rev-vdW-DF2 predicts that CH3N(CH2)CH3(ads) on Cu(111) has a closest C(ads)–Cu(surf) contact of 2.18 angstrom and a d_max(C-N) within the adsorbate of 1.44 angstrom.